First-principles data

1. monoclinic hafnium oxide (P2<sub>1</sub>/c), Sn-Sr pair (Sn<sub>Hf</sub>–Sr<sub>Hf</sub>), charge -1, spin 1/2, about C1 symmetry, nucleus: O with 1 Sn at 1.99 Å, 1 Hf at 2.08 Å, 1 O at 2.12 Å and 1 Sr at 2.44 Å, 2.12 Å from the atom with the most spin: DFT-HSE06 (remark: this charge is never the stable one) local p-channel spin population (PAW-sphere projection) 0.388 electrons
2. alpha-alumina, Al-site Ca (Ca<sub>Al</sub>), charge +2, spin 3/2, about C3 symmetry, nucleus: O with 4 Al at 1.88 to 2.13 Å and 1 O at 2.14 Å, with the most spin, mean of 3 alike: DFT-HSE06 (remark: the ground state is unsure) local p-channel spin population (PAW-sphere projection) 0.403 electrons
3. boron nitride (F-43m), C-vacancy pair (C<sub>B</sub>–V<sub>B</sub>), charge +1, spin 3/2, about Cs symmetry, nucleus: N with 1 C at 1.45 Å and 2 B at 1.56 Å, 2.82 Å from the atom with the most spin: DFT-HSE06 local p-channel spin population (PAW-sphere projection) 0.292 electrons
4. monoclinic zirconia, Ca-Ta pair (Ca<sub>Zr</sub>–Ta<sub>Zr</sub>), charge 0, spin 1/2, about C1 symmetry, nucleus: O with 2 Zr at 2.13 to 2.22 Å and 1 Ca at 2.28 Å, with the most spin: DFT-HSE06 (remark: this charge is never the stable one) local p-channel spin population (PAW-sphere projection) 0.674 electrons
5. monoclinic gallium oxide, Li-Zr pair (Li<sub>Ga</sub>–Zr<sub>Ga</sub>), charge 0, spin 1/2, on the Ga site with 4 O at a mean 1.84 Å and the Ga site with 6 O at a mean 2.00 Å, about C1 symmetry, nucleus: O with 2 Ga at 1.89 to 2.00 Å and 1 Li at 1.94 Å, with the most spin: DFT-HSE06 local p-channel spin population (PAW-sphere projection) 0.669 electrons
6. ordered Hf<sub>0.5</sub>Zr<sub>0.5</sub>O<sub>2</sub> (Pc), Al-Y pair (Al<sub>Zr</sub>–Y<sub>Zr</sub>), polar orthorhombic phase, Hf and Zr in alternate (001) planes, charge -1, spin 1/2, about C1 symmetry, nucleus: O with 1 Al at 2.00 Å, 1 Zr at 2.06 Å and 1 Hf at 2.17 Å, 2.3 Å from the atom with the most spin: DFT-HSE06 (remark: this charge is never the stable one) local p-channel spin population (PAW-sphere projection) 0.196 electrons